DFT results

PbTaSe2 (P-6m2) was studied in r2SCAN, for the best-conducting or the mean polarisation, where its energy of the lowest plasmon for the best-conducting or the mean polarisation equals 18.27 eV.
Nb2NS2 (P-3m1) (wavelength: 633, thickness: 10) was studied in r2SCAN, for the best-conducting or the mean polarisation, where its energy of the lowest plasmon for the best-conducting or the mean polarisation equals 8.36 eV.
Within r2SCAN, for the best-conducting or the mean polarisation, Zr2In2Pb5C (R-3m) is found to have an energy of the lowest plasmon for the best-conducting or the mean polarisation of 13.09 eV.
Within r2SCAN, for the best-conducting or the mean polarisation, LiRhAl2 (Fm-3m) (remark: above a zero of ε1 at 2.32 eV that is too damped to count) is found to have an energy of the lowest plasmon for the best-conducting or the mean polarisation of 18.61 eV.
Within r2SCAN, for the best-conducting or the mean polarisation, BaPdAs2 (Cmcm) is found to have an energy of the lowest plasmon for the best-conducting or the mean polarisation of 12.11 eV.
ZrSn2 (Fddd) was studied in r2SCAN+rVV10, for the best-conducting or the mean polarisation, where its energy of the lowest plasmon for the best-conducting or the mean polarisation equals 15.58 eV.
Within r2SCAN, for the best-conducting or the mean polarisation, Mg2Cu (Pnma) (wavelength: 633, thickness: 10) is found to have an energy of the lowest plasmon for the best-conducting or the mean polarisation of 11.89 eV.
Mg2In3Te5 (Immm) was studied in r2SCAN+rVV10, for the best-conducting or the mean polarisation, where its energy of the lowest plasmon for the best-conducting or the mean polarisation equals 14.41 eV.
Within PBEsol, for the best-conducting or the mean polarisation, CaGaSi (P-6m2) (wavelength: 555, thickness: 10) (remark: above a zero of ε1 at 0.92 eV that is too damped to count) is found to have an energy of the lowest plasmon for the best-conducting or the mean polarisation of 13.58 eV.
BaZn5 (P6/mmm) was studied in r2SCAN, for the best-conducting or the mean polarisation, where its energy of the lowest plasmon for the best-conducting or the mean polarisation equals 10.85 eV.
Sr2CaNiSi (P-6m2) (wavelength: 633, thickness: 10) was studied in PBEsol, for the best-conducting or the mean polarisation, where its energy of the lowest plasmon for the best-conducting or the mean polarisation equals 5.24 eV.
Within r2SCAN, for the best-conducting or the mean polarisation, ZrOsP (Pnma) is found to have an energy of the lowest plasmon for the best-conducting or the mean polarisation of 21.95 eV.
Y2Al (Pnma) was studied in r2SCAN, for the best-conducting or the mean polarisation, where its energy of the lowest plasmon for the best-conducting or the mean polarisation equals 12.88 eV.
SrSi2 (P6/mmm) (wavelength: 800, thickness: 10) was studied in PBE, for the best-conducting or the mean polarisation, where its energy of the lowest plasmon for the best-conducting or the mean polarisation equals 12.97 eV.
Within r2SCAN, for the best-conducting or the mean polarisation, AuIr2S4 (P2/m) is found to have an energy of the lowest plasmon for the best-conducting or the mean polarisation of 1.14 eV.
trigonal BaSi2 was studied in r2SCAN, for the best-conducting or the mean polarisation (remark: above a zero of ε1 at 0.93 eV that is too damped to count), where its energy of the lowest plasmon for the best-conducting or the mean polarisation equals 11.69 eV.
Within r2SCAN, for the best-conducting or the mean polarisation, HfTiCH2 (P3m1) (wavelength: 633, thickness: 10) is found to have an energy of the lowest plasmon for the best-conducting or the mean polarisation of 21.09 eV.
Within PBEsol, for the best-conducting or the mean polarisation, Cs3PtAu2 (P63/mmc) (wavelength: 1064, thickness: 10) is found to have an energy of the lowest plasmon for the best-conducting or the mean polarisation of 4.47 eV and a photon energy at which transitions between bands give an ε2 of 1 for the best-conducting or the mean polarisation of 0.32 eV.
Within PBEsol, for the best-conducting or the mean polarisation, Rb2AuTl (Fm-3m) (wavelength: 633, thickness: 10) is found to have an energy of the lowest plasmon for the best-conducting or the mean polarisation of 2.17 eV.
NaMo6S8 (R-3) was studied in r2SCAN, for the best-conducting or the mean polarisation (remark: above a zero of ε1 at 0.89 eV that is too damped to count), where its energy of the lowest plasmon for the best-conducting or the mean polarisation equals 22.24 eV.
Ba2CuHg (Fm-3m) was studied in r2SCAN, for the best-conducting or the mean polarisation, where its energy of the lowest plasmon for the best-conducting or the mean polarisation equals 3.76 eV.
Within r2SCAN, for the best-conducting or the mean polarisation, Li2ZnGe3 (P3m1) (remark: above a zero of ε1 at 0.65 eV that is too damped to count) is found to have an energy of the lowest plasmon for the best-conducting or the mean polarisation of 15.26 eV.
Within r2SCAN, for the best-conducting or the mean polarisation, Pd2Pb3 (P63/mmc) is found to have an energy of the lowest plasmon for the best-conducting or the mean polarisation of 12.36 eV.
PbBiPo (P4/nmm) (wavelength: 250, thickness: 10) was studied in r2SCAN, for the best-conducting or the mean polarisation (remark: above a zero of ε1 at 5.19 eV that is too damped to count), where its energy of the lowest plasmon for the best-conducting or the mean polarisation equals 14.24 eV.